When a (001) film of Fe2PdNi6 (about 7 Å thick (on the ordered crystal's own axes), with Co for the outermost Ni) is calculated with r2SCAN, the density of states within about 0.2 eV of the Fermi level is 0.955 states/eV per atom, the spin polarisation near the Fermi level is -69.87 % and the largest spin moment on one atom is 3.053 μB. We ran PBEsol on a (100) film of LuAu3 (about 7 Å thick, with Ag for the outermost Au) and found that its density of states within about 0.2 eV of the Fermi level is 0.370 states/eV per atom. When the (110) facet of NbPdSi (niobium palladium silicide) (Pnma, #62) (thickness t = 8.1 Å) is calculated with HSE06, the density of states within about 0.2 eV of the Fermi level is 0.477 states/eV per atom. When the (10-10) facet of TiNiSi (titanium nickel silicide) (P-62m, #189) (thickness t = 5.2 Å) is calculated with r2SCAN, the density of states within about 0.2 eV of the Fermi level is 1.091 states/eV per atom. When Y2FeC2 (C2/m) is calculated with v2-sregTM, the density of states within about 0.2 eV of the Fermi level is 0.590 states/eV per atom, the spin polarisation near the Fermi level is 4.90 % and the largest spin moment on one atom is 1.003 μB. When Sc4NiCu2Ga (R-3m) is calculated with HSE06, the density of states within about 0.2 eV of the Fermi level is 0.558 states/eV per atom. When the (100) surface of Pd2Ni (I4/mmm) (5.4 Å film) is calculated with HSE06, the density of states within about 0.2 eV of the Fermi level is 0.334 states/eV per atom, the spin polarisation near the Fermi level is -36.12 % and the largest spin moment on one atom is 1.380 μB. We ran BEEF-vdW on the (100) facet of Fe-Co-Ga compound FeCoGa (I4mm, #107) (thickness t = 5.7 Å) and found that its density of states within about 0.2 eV of the Fermi level is 0.753 states/eV per atom and its largest spin moment on one atom is 2.510 μB. When the Ta-Al compound Ta4Al5 (I4/mmm, #139) is calculated with r2SCAN+SOC, the density of states within about 0.2 eV of the Fermi level is 0.327 states/eV per atom. When SnSi3C2Ge2 (Fmm2) is calculated with LDA, the density of states within about 0.2 eV of the Fermi level is 0.245 states/eV per atom. We ran HSEsol on the (110) facet of Ag-Cu-Al compound Ag2Cu3Al8 (Cmmm, #65) (thickness t = 20.5 Å) and found that its density of states within about 0.2 eV of the Fermi level is 0.229 states/eV per atom. When the (010) surface of Ag3InSn2 (Cmcm) (4.3 Å film) is calculated with LDA, the density of states within about 0.2 eV of the Fermi level is 0.480 states/eV per atom. We ran HISS+SOC on the Ca-Mg-La-Ag compound CaMgLaAg (P4mm, #99) and found that its density of states within about 0.2 eV of the Fermi level is 0.640 states/eV per atom and its mean Fermi velocity is 4.223 10⁵ m/s. We ran LDA on V4C3 (vanadium carbide) (R-3m, #166) and found that its density of states within about 0.2 eV of the Fermi level is 0.497 states/eV per atom. We ran r2SCAN on a (100) film of Sr2ZnPAs (about 14 Å thick (on the ordered crystal's own axes), with Sb for the outermost P) and found that its density of states within about 0.2 eV of the Fermi level is 0.248 states/eV per atom. We ran mBEEF on the (001) facet of Hf-Cu-Zn compound Hf6CuZn5 (Immm, #71) (thickness t = 20.7 Å) and found that its density of states within about 0.2 eV of the Fermi level is 0.712 states/eV per atom. When the (100) facet of Ta-Mn compound Ta4Mn (I4/m, #87) (thickness t = 10.8 Å) is calculated with PBEsol, the density of states within about 0.2 eV of the Fermi level is 0.878 states/eV per atom. When the (100) surface of CaRuSn (P4/nmm) (13.5 Å film) is calculated with BLYP, the density of states within about 0.2 eV of the Fermi level is 0.594 states/eV per atom. When the (100) facet of TiMoVO6 (titanium molybdenum vanadium oxide) (P42nm, #102) (thickness t = 4.7 Å) is calculated with LDA, the density of states within about 0.2 eV of the Fermi level is 0.614 states/eV per atom. When La2AsSe (I41/amd, #141) is calculated with r2SCAN, the density of states within about 0.2 eV of the Fermi level is 0.399 states/eV per atom. When the (111) facet of chromium metal (Cr) (Pm-3n, #223) (thickness t = 5.5 Å) is calculated with r2SCAN, the density of states within about 0.2 eV of the Fermi level is 0.978 states/eV per atom. When the (11-20) facet of LaAuAs (lanthanum gold arsenide) (P3m1, #156) (thickness t = 11.0 Å) is calculated with HSE06, the density of states within about 0.2 eV of the Fermi level is 0.186 states/eV per atom. We ran r2SCAN on the (11-20) facet of Ta10Ge7 (tantalum germanide) (P-31m, #162) (thickness t = 7.7 Å) and found that its density of states within about 0.2 eV of the Fermi level is 0.482 states/eV per atom. When the (10-11) surface of RuIr2Si2 (P-3m1) (11.4 Å film) is calculated with r2SCAN, the density of states within about 0.2 eV of the Fermi level is 0.557 states/eV per atom. We ran PBEsol on ordered PdIn0.5Al0.5 (110) (P4/mmm, #123) (thickness t = 17.3 Å) and found that its density of states within about 0.2 eV of the Fermi level is 0.342 states/eV per atom. We ran WC on the (100) surface of Pd2AuIn2 (P4/mbm) (3.7 Å film) and found that its density of states within about 0.2 eV of the Fermi level is 0.686 states/eV per atom. When the (11-20) surface of NiCu5 (P-3m1) (6.3 Å film) is calculated with r2SCAN, the density of states within about 0.2 eV of the Fermi level is 0.444 states/eV per atom, the spin polarisation near the Fermi level is -26.66 % and the largest spin moment on one atom is 0.873 μB. We ran BEEF-vdW on the (110) facet of Ti-Co-Ag compound Ti4Co5Ag (P4/mmm, #123) (thickness t = 6.3 Å) and found that its density of states within about 0.2 eV of the Fermi level is 0.796 states/eV per atom. When the (110) facet of W-Ru-Ga compound WRu2Ga (P4/mmm, #123) (thickness t = 4.2 Å) is calculated with HSE06, the density of states within about 0.2 eV of the Fermi level is 0.599 states/eV per atom. When La3P2S (11-20) (P-3m1, #164) (thickness t = 6.3 Å) is calculated with WC, the density of states within about 0.2 eV of the Fermi level is 0.463 states/eV per atom. We ran mBEEF on a (10-11) film of RhPt (about 9 Å thick ({533} on the underlying cubic axes)) and found that its density of states within about 0.2 eV of the Fermi level is 1.609 states/eV per atom. We ran r2SCAN on CaZnAl (Imm2) and found that its density of states within about 0.2 eV of the Fermi level is 0.380 states/eV per atom.